Simulation summary

Crystal	Symmetry	Theory	Theoretical band gap [eV]
NpYSr2O6	No. 14	HSE06	3.12